Simulation summary

Crystal, System, Theory, Remark, Result
thermal ALD cycle RuCl₄ → purge → AlCl₃ → purge → H₂ → purge for RuAl on the Al-terminated (100) surface of RuAl, "doses: 10 Pa for 2 s then 100 Pa for 10 s then 100 Pa for 10 s, with 5 s purges", a mean-field microkinetic model on optB88-vdW//rev-vdW-DF2 (worse than guessing on published processes), "this model missed its lab check; growth from the precursor alone may be false; unlimited, CVD-like growth from an endless supply of gas, off the film's composition", net growth per cycle (GPC) of Al at 300 °C -0.0080 atoms/nm²; net growth per cycle (GPC) of Ru at 300 °C 2.1 atoms/nm²; net growth per cycle (GPC) of Al at 400 °C 0.00 atoms/nm²; net growth per cycle (GPC) of Ru at 400 °C 5.2 atoms/nm²
"thermal ALD of NiAl on Al/Ni-terminated NiAl(110) from NiCp(NO), then AlH(CH3)2", "doses: 10 Pa for 2 s then 100 Pa for 10 s, with 5 s purges", a mean-field microkinetic model on rev-vdW-DF2 (worse than guessing on published processes), "this model missed its lab check; the model has no sink for the precursor's carbon, so any that stays limits growth; saturation is unsure, as dense layers rebuild the surface; the cycles deposit an excess of the co-reactant's metal, with solid Al2O3 favoured; the co-reactant alone keeps depositing its own metal", net growth per cycle (GPC) of Al at 400 °C 890 atoms/nm²; net growth per cycle (GPC) of Ni at 400 °C 0.00 atoms/nm²
thermal atomic layer deposition of Al₃Ti from TiCl₄ followed by AlH(CH₃)₂ on the Al-terminated Al₃Ti(110) surface, "doses: 10 Pa for 2 s then 100 Pa for 10 s, with 5 s purges", a mean-field microkinetic model on optB88-vdW//rev-vdW-DF2 (worse than guessing on published processes), "this model missed its lab check; saturation is unsure, as dense layers rebuild the surface; the cycles deposit an excess of the co-reactant's metal, off the film's composition, with solid C favoured; the amount may depend on the film's assumed reach; the co-reactant alone keeps depositing its own metal; the outcome rests on a by-product's vapour pressure, which is very unsure", net growth per cycle (GPC) of Al at 300 °C 290000 atoms/nm²; net growth per cycle (GPC) of Ti at 300 °C 7.8 atoms/nm²
"thermal ALD recipe for CoAl on CoAl(110) (Al/Co termination, pulse 1: Co(iPr-dad)2, pulse 2: AlCl₃, pulse 3: H₂)", "doses: 10 Pa for 2 s then 100 Pa for 10 s then 100 Pa for 10 s, with 5 s purges, iPr-dad: 1,4-diisopropyl-1,4-diazabutadiene", a mean-field microkinetic model on rev-vdW-DF2 (worse than guessing on published processes), "this model missed its lab check; the model has no sink for the precursor's carbon, so any that stays limits growth; no growth of CoAl, with solid AlN favoured; that may be false, as this functional puts deposition too far uphill", net growth per cycle (GPC) of Al at 100 °C 0.00 atoms/nm²; net growth per cycle (GPC) of Co at 100 °C 0.00 atoms/nm²